Task: estimate the DFT (r2SCAN) result for CaAg4F6 [P1].
Answer: field gradient Vzz (Ca) 0.97 ×10²¹ V/m², field gradient's asymmetry (Ca) 0.47, quadrupole coupling size (Ca) 0.956 MHz and highest NQR line (Ca) 0.200 MHz

Q: What does DFT (r2SCAN) give for Y3Rh2Si2 [Pbcm]?
A: The field gradient Vzz (Rh) is 13.3 ×10²¹ V/m² and the field gradient's asymmetry (Rh) is 0.30.

Q: What does DFT (r2SCAN) give for Ga2SnTa5 [Fmmm]?
A: The field gradient Vzz (Sn) is 10.1 ×10²¹ V/m² and the field gradient's asymmetry (Sn) is 0.20.

Q: What does DFT (r2SCAN) give for B2MnV2 [Immm]?
A: The field gradient Vzz (V) is -1.21 ×10²¹ V/m², the field gradient's asymmetry (V) is 0.87, the quadrupole coupling size (V) is 1.52 MHz, the highest NQR line (V) is 0.299 MHz, the field gradient Vzz (Mn) is -1.39 ×10²¹ V/m² and the field gradient's asymmetry (Mn) is 0.35.

Q: What does DFT (r2SCAN) give for AgAlY2 [P4/mmm]?
A: The field gradient Vzz (Y) is -1.36 ×10²¹ V/m², the field gradient's asymmetry (Y) is 0.00, the field gradient Vzz (Ag) is 1.04 ×10²¹ V/m², the field gradient's asymmetry (Ag) is 0.00, the field gradient Vzz (Al) is -1.80 ×10²¹ V/m² and the field gradient's asymmetry (Al) is 0.00.

Q: What does DFT (r2SCAN) give for Na2Cd(SO4)2·4H2O [P21/c]?
A: The field gradient Vzz (Na) is -0.74 ×10²¹ V/m², the field gradient's asymmetry (Na) is 0.74, the quadrupole coupling size (Na) is 1.85 MHz, the highest NQR line (Na) is 1.01 MHz, the field gradient Vzz (Cd) is -4.15 ×10²¹ V/m² and the field gradient's asymmetry (Cd) is 0.62.

Q: What does DFT (r2SCAN) give for Hf4Ni15Al [P4/mmm]?
A: The field gradient Vzz (Al) is -0.16 ×10²¹ V/m², the field gradient's asymmetry (Al) is 0.00, the quadrupole coupling size (Al) is 0.574 MHz and the highest NQR line (Al) is 0.172 MHz.

Task: estimate the r2SCAN+rVV10 result for MnNb2S6 [C2/m].
Answer: field gradient Vzz (Mn) 5.02 ×10²¹ V/m², field gradient's asymmetry (Mn) 0.60, quadrupole coupling size (Mn) 40.0 MHz, highest NQR line (Mn) 11.3 MHz, field gradient Vzz (Nb) 2.87 ×10²¹ V/m² and field gradient's asymmetry (Nb) 0.42

Q: What does DFT (r2SCAN) give for AgAl2Ga2 [R-3m]?
A: The field gradient Vzz (Al) is 0.13 ×10²¹ V/m², the field gradient's asymmetry (Al) is 0.00, the quadrupole coupling size (Al) is 0.475 MHz and the highest NQR line (Al) is 0.143 MHz.

Q: What does DFT (r2SCAN) give for Ga2Ir2Ti [Pmmn]?
A: The field gradient Vzz (Ti) is 3.85 ×10²¹ V/m², the field gradient's asymmetry (Ti) is 0.54, the quadrupole coupling size (Ti) is 23.0 MHz and the highest NQR line (Ti) is 4.77 MHz.

Q: What does r2SCAN+rVV10 give for Cs2SrCaAs2 [P-4m2]?
A: The field gradient Vzz (Cs) is -3.02 ×10²¹ V/m², the field gradient's asymmetry (Cs) is 0.10, the quadrupole coupling size (Cs) is 0.251 MHz, the highest NQR line (Cs) is 0.054 MHz, the field gradient Vzz (Sr) is 4.67 ×10²¹ V/m² and the field gradient's asymmetry (Sr) is 0.00.

Task: estimate the r2SCAN+rVV10 result for La5Ru2Te2 [Cmce].
Answer: field gradient Vzz (Ru) -0.93 ×10²¹ V/m², field gradient's asymmetry (Ru) 0.79, quadrupole coupling size (Ru) 10.3 MHz, highest NQR line (Ru) 2.82 MHz, field gradient Vzz (Te) 4.17 ×10²¹ V/m² and field gradient's asymmetry (Te) 0.10